{"formula": "In₅PAs₄", "sg": "Cm, no. 8", "case": "-4.5% biaxial strain in the (001) plane", "xc": "HSEsol", "calculated band gap [eV]": 0.52}